DFT results

* monoclinic hafnium zirconium nickel sulfide (HfZrNiS₄) (Cm, monoclinic), (001) in-plane biaxial strain of +2%: HISS volume 19.6 Å³/atom
* trigonal lanthanum titanium platinum germanide (LaTiPt₂Ge₂) (P3̄m1, trigonal): r2SCAN volume 19.2 Å³/atom
* monoclinic Fe-Co-Ni compound Fe₄CoNi (P2/m, monoclinic): SevenNet-l3i5 (machine-learned potential) volume 11.6 Å³/atom
* tetragonal W-Nb-Al compound W₅NbAl₂ (P4̄m2, tetragonal): mBEEF volume 15.2 Å³/atom